DFT results

DFT-PBE predicts that the (101) face of Ni-Ru compound NiRu (P4/mmm, #123) (8.5 Å thick film) has a work function of 5.13 eV.
DFT-PBEsol gives the (112̄0) face of Ru-Co-Al compound RuCoAl₄ (R3̄m, #166) (4.1 Å thick film) a work function of 4.31 eV.
r2SCAN+SOC gives the (110) surface of LaPtGe (I41md) (4.5 Å film) a work function of 2.96 eV.
optB88-vdW predicts that the (010) face of titanium palladium silicide TiPdSi₂ (Pmc2₁, #26) (14.3 Å thick film) has a work function of 4.68 eV.
rev-vdW-DF2 predicts that a slab cut parallel to the (311) plane of Au (approximately 9 Å thick, with Al on the outermost Au sites) has a work function of 4.81 eV.
DFT-r2SCAN predicts that the (112̄0) face of Au-Cu-Sn compound AuCuSn₂ (P6̄m2, #187) (4.2 Å thick film) has a work function of 4.50 eV.
Experimentally, WSi2 (I4/mmm) has a work function of 4.7 eV (300 K). DFT-PBEsol gives tetragonal WSi₂(001) (7.9 Å thick film) a work function of 4.56 eV.
DFT-PBEsol predicts that the (100) face of Mn-Fe-Ni compound MnFeNi₂ (I4̄m2, #119) (7.1 Å thick film) has a work function of 3.98 eV.
PBE+D3(BJ) gives a 2D form of TiSSe (P3m1, #156) (1 layer thick) (remark: doubtful) a work function of 5.38 eV.
vdW-DF-cx gives a slab cut parallel to the (110) plane of Hf-Ru compound HfRu (approximately 9 Å thick, with Zr on the outermost Hf sites) a work function of 4.43 eV.
DFT-PBEsol gives Ta₂NbGe₄Si₂(001) (C222, #21) (20.0 Å thick film) a work function of 4.40 eV.
DFT-PBE gives the (010) face of titanium platinum silicide TiPtSi₂ (Pmc2₁, #26) (9.4 Å thick film) a work function of 4.76 eV.
DFT-PBE gives a 2D form of VNbAs₂Br₂ (Cm, #8) (1 layer thick) (remark: doubtful) a work function of 4.09 eV.
DFT-PBEsol gives Hf₄CN(100) (Cmmm, #65) (3.8 Å thick film) a work function of 3.94 eV.
rSCAN gives a 2D form of NbSTe (R3m, #160) (1 layer thick) (remark: doubtful) a work function of 5.06 eV.
DFT-PBEsol predicts that the (001) face of iron molybdenum silicide FeMoSi₂ (P2₁, #4) (9.4 Å thick film) has a work function of 3.92 eV.
DFT-PBE gives orthorhombic MoGe₂(100) (6.3 Å thick film) a work function of 4.58 eV.
DFT (LDA) predicts that a (010) film of CoFe (about 12 Å thick ({110} on the underlying cubic axes)) has a work function of 4.92 eV.
DFT-PBEsol predicts that the (100) face of rhodium telluride RhTe₂ (Pnnm, #58) (10.8 Å thick film) has a work function of 4.65 eV.
Experimentally, NiSi (Pnma) has a work function of 4.82 eV. DFT-r2SCAN predicts that the (001) face of nickel silicide NiSi (Pmmn, #59) (9.4 Å thick film) has a work function of 4.61 eV.
PBE+D3(BJ) predicts that a 2D form of HfTiS₂Se₂ (P2/m, #10) (2L) has a work function of 5.46 eV.
DFT-PBEsol gives the (010) face of gold selenide AuSe (C2/m, #12) (3.7 Å thick film) a work function of 4.41 eV.
DFT-PBE gives the (112̄0) face of Ir-Cu-Al compound IrCuAl₃ (P3m1, #156) (8.4 Å thick film) a work function of 4.64 eV.
PBE+D3(BJ) gives a 2D form of NbSSe (R3m, #160) (4L) (remark: doubtful) a work function of 5.64 eV.